SevenNet-0 (machine-learned potential) run on Ta4AlW5 [P4/mmm, tetragonal], +0.5% biaxial strain parallel to (001) finished: atomic volume = 16.8 A^3/atom
r²SCAN+D3(BJ)-ATM run on Ca2ZnAl [Cmcm, orthorhombic] finished: atomic volume = 24.4 A^3/atom
HSE06 run on Mg3Si2 [P4/mbm, tetragonal] finished: atomic volume = 19.1 A^3/atom
MACE-MPA-0 (machine-learned potential) run on AlRuAs [P4/nmm, tetragonal] finished: wavenumber of the lowest-lying optical phonon at the Brillouin zone centre (negative if imaginary) = 87.23 cm^-1
r²SCAN+rVV10 run on 1T-SiTe2 [P-3m1], -1.2% biaxial strain in the (0001) plane (remark: without LO-TO splitting) finished: highest Γ-point phonon frequency = 328 cm^-1
DD-RSH-CAM run on CdI2-type vanadium diiodide, -3% [1-100] uniaxial strain finished: calculated E_gap = 4.74 eV
r²SCAN run on In2TaAsO8 [Cmmm] finished: atomic volume = 11.6 A^3/atom
LDA run on CsPdH3 [P63/mmc, hexagonal] finished: wavenumber of the lowest-lying optical phonon at the Brillouin zone centre (negative if imaginary) = 33.59 cm^-1
SevenNet-l3i5 (machine-learned potential) run on TaMoRu4Pt2 [I4/mmm, tetragonal] finished: formation energy from the elements = -0.25 eV/atom
rVV10 run on Pb2NiF6 [P-3, trigonal], same cell size and shape as Sn2NiF6 (remark: without LO-TO splitting) finished: highest Γ-point phonon frequency = 406 cm^-1
GGA-PBEsol run on ordered PtAs0.5P1.5 [P21, monoclinic] finished: formation energy from the elements = -0.71 eV/atom
HSE06 run on B5P3Sb2 [R3m, rhombohedral] finished: formation energy from the elements = -0.01 eV/atom
rVV10 run on stannous chloride [P212121, orthorhombic], same cell size and shape as GeCl2 finished: mean nearest-neighbour (NN) spacing = 2.742 Å, mean distance between the tin site and the 6 closest atoms = 2.828 Å
PET-OMat-S (machine-learned potential) run on Sc3RuAg2 [P4/mmm] (remark: without LO-TO splitting) finished: highest Γ-point phonon frequency = 285 cm^-1
HSE06 run on ordered Mg0.75Zn0.25O [P-6m2, hexagonal] finished: atomic volume = 11.1 A^3/atom
r²SCAN run on ordered PbS0.8Se0.2 [C2/m, monoclinic] finished: atomic volume = 27.2 A^3/atom
LDA run on NiGaGe [P4/nmm] finished: density of states within about 0.2 eV of the Fermi energy = 0.391 states/eV per atom
GGA-PBEsol run on Ir2InSn [P4/mmm, tetragonal] (remark: doubtful) finished: mean Fermi velocity ⟨v_F⟩ = 8.673 10⁵ m/s
mBJ run on SrBi2O6 [P-31m, trigonal] finished: calculated minimum direct band gap = 2.810 eV
PBEsol+SOC run on YFeAl2 [Cmcm, orthorhombic] finished: magnetization M = 0.38 μ_B/atom
LDA run on La2Sc2Sn2N [I4/mmm, tetragonal] finished: density of states within about 0.2 eV of the Fermi energy = 0.862 states/eV per atom
HISS run on PtSTe [F-43m, cubic] finished: atomic volume = 24.6 A^3/atom
r²SCAN run on LiK2Rb2F5 [C2/m, monoclinic] finished: atomic volume = 18.2 A^3/atom
SevenNet-0 (machine-learned potential) run on Sc9Hf2Zr [Immm, orthorhombic], -1.5% [010] uniaxial strain (remark: without LO-TO splitting) finished: highest Γ-point phonon frequency = 160 cm^-1
r²SCAN run on K3Cu3As2 [R-3m] finished: formation energy from the elements = -0.39 eV/atom
mTASK run on Pb3SSeTe [P3m1, trigonal] finished: hole effective mass (harmonic mean over directions) = 0.604 m0
rMGGAC run on BaSrIrNiO6 [F-43m, cubic] (remark: doubtful) finished: hole effective mass (harmonic mean over directions) = 2.024 m0
HSE06 run on Na2CuAs [Cmcm, orthorhombic], +2% [001] uniaxial strain finished: atomic volume = 21.4 A^3/atom
LDA run on Pb4CdTe3Se2 [C2/m, monoclinic] finished: calculated E_gap = 0.00 eV
r²SCAN run on AuGeAs2 [C2/m, monoclinic], -0.75% biaxial strain parallel to (010) (remark: without LO-TO splitting) finished: highest Γ-point phonon frequency = 250 cm^-1
HISS+SOC run on TiS [P-6m2] finished: calculated E_gap = 0.00 eV
DSH+SOC run on RbIn2TlSe4 [P-6m2, hexagonal], -1% biaxial strain parallel to (10-10) finished: calculated E_gap = 1.26 eV